We ran optB86b-vdW on B2 CoAl (space group Pm-3m) (-2% uniaxial strain along [001]) and found that its ρ_0 × λ (∥ c) is 18.79 10⁻¹⁶ Ω m², its strain-induced change in total energy is 3.725 meV per atom and its uniaxial tensile stress (negative in compression) is -5.248 GPa.
We ran PBE+rVV10L on hcp magnesium and found that its ρ_0 × λ (∥ c) is 9.213 10⁻¹⁶ Ω m².
We ran DFT-r2SCAN on TiIn2 (space group I4/mmm) and found that its ρ_0 × λ (∥ c) is 25.65 10⁻¹⁶ Ω m².
We ran DFT-PBEsol on AuAg2Ga (space group P-6m2, No. 187) and found that its ρ_0 × λ (∥ c) is 13.80 10⁻¹⁶ Ω m², its Poisson's ratio (Hill) is 0.376, its aggregate compressional wave velocity V_P is 3.694 km/s, its polycrystalline shear wave velocity is 1.645 km/s and its Debye temperature Θ_D from the average sound velocity is 216.8 K.
We ran DFT-r2SCAN on L12 TiPd3 (ε = +1.6% along [001], all other strain components zero) and found that its ρ_0 × λ (∥ c) is 31.88 10⁻¹⁶ Ω m², its strain-induced change in total energy is 3.181 meV per atom and its uniaxial tensile stress (negative in compression) is 4.326 GPa.
We ran DFT-PBEsol on hexagonal rhenium diboride (space group P6_3/mmc, No. 194) (under 8 GPa) and found that its ρ_0 × λ (∥ c) is 6.038 10⁻¹⁶ Ω m².
We ran DFT-PBEsol on YPt5 (space group P6/mmm, No. 191) (fixed YCu5 cell) and found that its ρ_0 × λ (∥ c) is 5.358 10⁻¹⁶ Ω m².
We ran DFT-r2SCAN on Ti3AlC (space group Pm-3m, No. 221) (-2.25% isotropic strain within the (001) plane) and found that its ρ_0 × λ (∥ c) is 12.89 10⁻¹⁶ Ω m², its strain-induced change in total energy is 18.52 meV per atom and its mean in-plane stress σ_∥ (positive = tensile) is -9.450 GPa.
When TaP (space group P-6m2) is calculated with DFT-r2SCAN, the ρ_0 × λ (∥ c) is 37.35 10⁻¹⁶ Ω m².
When HfZrBSi (space group P4/mmm, No. 123) (fixed HfZrCSi cell) is calculated with DFT-PBEsol, the ρ_0 × λ (∥ c) is 11.20 10⁻¹⁶ Ω m².
When AlB2-type zirconium diboride is calculated with DFT-PBEsol, the ρ_0 × λ (∥ c) is 25.50 10⁻¹⁶ Ω m².
We ran DFT-PBEsol on molybdenum diboride (space group P6/mmm, No. 191) (fixed VB2 cell) and found that its ρ_0 × λ (∥ c) is 4.122 10⁻¹⁶ Ω m².
When NbSiAs (space group P4/nmm, No. 129) is calculated with DFT-PBEsol, the ρ_0 × λ (∥ c) is 60.96 10⁻¹⁶ Ω m².
We ran DFT-PBE on Lu (space group P63/mmc) and found that its ρ_0 × λ (∥ c) is 5.799 10⁻¹⁶ Ω m².
When Pt2Al3 (space group P-3m1, No. 164) is calculated with DFT-PBEsol, the ρ_0 × λ (∥ c) is 27.18 10⁻¹⁶ Ω m².
We ran DFT-r2SCAN on TaVMoP3 (space group P3m1, No. 156) (fixed TaNbMoP3 cell) and found that its ρ_0 × λ (∥ c) is 27.07 10⁻¹⁶ Ω m².
When IrCuAl2 (space group P4/mmm) is calculated with DFT-PBE, the ρ_0 × λ (∥ c) is 8.896 10⁻¹⁶ Ω m².
When TiWGe2 (space group P4mm, No. 99) is calculated with DFT-PBEsol (remark: doubtful), the ρ_0 × λ (∥ c) is 25.60 10⁻¹⁶ Ω m².
We ran DFT-PBEsol on TaNbGe2 (space group P-6m2) and found that its ρ_0 × λ (∥ c) is 8.280 10⁻¹⁶ Ω m².
When WSi2C3 (space group P3m1) is calculated with DFT-PBEsol, the ρ_0 × λ (∥ c) is 51.18 10⁻¹⁶ Ω m².
When HfTaC2 (space group P4/mmm) (1 + 1 superlattice) is calculated with PW91, the ρ_0 × λ (∥ c) is 9.055 10⁻¹⁶ Ω m².
When W2Ge3 (space group I4/mmm, No. 139) is calculated with DFT-r2SCAN, the ρ_0 × λ (∥ c) is 16.08 10⁻¹⁶ Ω m².
When NbWGe4 (space group P4/mmm, No. 123) is calculated with DFT-r2SCAN, the ρ_0 × λ (∥ c) is 43.97 10⁻¹⁶ Ω m².
We ran DFT-r2SCAN on Ti2NbCN2 (space group I4mm) and found that its ρ_0 × λ (∥ c) is 21.37 10⁻¹⁶ Ω m².
We ran DFT-r2SCAN on rock-salt zirconium carbide ((001) biaxial strain, ε_∥ = +2.25%, ε_⊥ = 0) and found that its ρ_0 × λ (∥ c) is 34.09 10⁻¹⁶ Ω m², its strain-induced change in total energy is 22.29 meV per atom and its mean in-plane stress σ_∥ (positive = tensile) is 11.42 GPa.
When Zr2Ga (space group I4/mcm, No. 140) is calculated with DFT-PBEsol, the ρ_0 × λ (∥ c) is 8.838 10⁻¹⁶ Ω m².
When YLi2B2C (space group I4/mmm) is calculated with DFT-PBEsol, the ρ_0 × λ (∥ c) is 33.40 10⁻¹⁶ Ω m².
We ran DFT-PBEsol on PtCaO2 (space group R-3m, No. 166) and found that its ρ_0 × λ (∥ c) is 6.947 10⁻¹⁶ Ω m².
When beryllium (space group P6_3/mmc, No. 194) (under 2.5 GPa) is calculated with DFT-PBEsol, the ρ_0 × λ (∥ c) is 25.45 10⁻¹⁶ Ω m².
We ran DFT-PBEsol on L11 PtCu (+2% isotropic strain within the (0001) plane) and found that its ρ_0 × λ (∥ c) is 17.52 10⁻¹⁶ Ω m² and its mean in-plane stress σ_∥ (positive = tensile) is 7.437 GPa.
When B2 PdCu (space group Pm-3m) (+2.4% biaxial strain in the (001) plane) is calculated with DFT-r2SCAN, the ρ_0 × λ (∥ c) is 9.908 10⁻¹⁶ Ω m², the strain-induced change in total energy is 4.944 meV per atom and the mean in-plane stress σ_∥ (positive = tensile) is 2.433 GPa.
We ran DFT-r2SCAN on LaRu2P2 (space group I4/mmm, No. 139) and found that its ρ_0 × λ (∥ c) is 9.155 10⁻¹⁶ Ω m².